Compound & Space group & System & lab value & Theory & Remark & Result \\
\hline
RuFeIr6 & P4/mmm & - & - & PBEsol & - & volume 14 Å^3/atom \\
MoO6SrTe & P312 & - & - & HSE06 & - & softest optical mode frequency at q = 0 (negative if unstable) -256.2 1/cm \\
Co3Fe2RuO8 & Cm & - & - & PBE+U & - & magnetic moment per atom 0.1 μB/atom \\
CNb & P-6m2 & - & - & OFR2 & - & electronic density of states near the Fermi level (within about 0.2 eV) 0.829 states/eV per atom; ⟨vF⟩ 3.614 10⁵ m/s \\
CuSn3 & Pm-3m & - & - & PBEsol & doubtful & electronic density of states near the Fermi level (within about 0.2 eV) 0.331 states/eV per atom; ⟨vF⟩ 9.699 10⁵ m/s \\
AgNi3Sn3 & Cm & - & - & TM & doubtful: it includes the strain energy of another functional's geometry & formation energy per atom -0.2 eV atom⁻¹ \\
B1 ClTl & - & +1% biaxial strain in the (110) plane & unstrained ClTl (cubic, Pm-3m): band gap 3.2 eV & GW (G₀W₀@r²SCAN) & - & calculated band gap 3.7 eV \\
CdI2-type Te2Ti & - & - & - & r²SCAN+D3(BJ) & - & electronic density of states near the Fermi level (within about 0.2 eV) 0.421 states/eV per atom; ⟨vF⟩ 4.041 10⁵ m/s; Voigt–Reuss–Hill shear modulus 22.48 GPa; isotropic Young's modulus in the Voigt–Reuss–Hill (VRH) scheme 54.97 GPa; C11 85.17 GPa; C12 19.99 GPa \\
Cl4Hf2SeTe3 & Cm & - & - & HSE06+D3 & - & volume 28 Å^3/atom \\
C4H9N7 & P21/m & at 2 GPa & - & rVV10 & - & calculated smallest direct gap 4.575 eV \\
AgClGa2S3 & Cm & - & - & PBEsol & - & volume 23 Å^3/atom \\
S2Y & P21/c & - & - & r2SCAN & - & bulk modulus B0 85 GPa \\